Computed values

ordered CaSe0.5S0.5 in R-3m, No. 166 | DD-RSH-CAM | computed band gap 3.81 eV
Ti4Fe in I4/m, No. 87, at 6 GPa | r2SCAN (remark: without LO-TO splitting) | highest zone-center phonon 300 cm-1